Calculated properties

Task: estimate the PBEsol result for Ga₂SrB₂O₇ (No. 63).
Answer: thermal pressure coefficient at 300 K (PBEsol) 1.98 MPa/K

Q: What does PBEsol give for CeLa₂O₄S (No. 166)?
A: The thermal pressure coefficient at 300 K (PBEsol) is 3.90 MPa/K.

Q: What does PBEsol give for Ag2ZnCl4 (Fd-3m)?
A: The thermal pressure coefficient at 300 K (PBEsol) is 2.01 MPa/K.